At the HISS level, O interstitial in amorphous In-Ga-Zn-O (In:Ga:Zn = 5:1:3) (at a site where it rests at charge 0 as a peroxide ion, with O bonded to Ga at 1.87 Å, In at 2.20 Å, and O bonded to Zn at 1.98 Å, Zn at 2.07 Å, Fermi level at the conduction band minimum, against ½O2) (remark: a learned potential made the glass; not checked against measurements, and a related check on crystals missed; a single hole may be bound too weakly; one site in one model) shows an energy of formation for charge state -1 of 0.43 eV.
According to DD-PBE0, N on O's site in amorphous In-Ga-Zn oxide (In:Ga:Zn = 4:2:3) (at an O site originally bonded to In at 2.07 Å, In at 2.10 Å, In at 2.17 Å, Fermi level at the conduction band minimum, against ½N2 and ½O2) (remark: a learned potential made the glass; not checked against measurements, and a related check on crystals missed; a single hole may be bound too weakly; one site in one model) has an energy of formation for charge state 0 of 4.68 eV.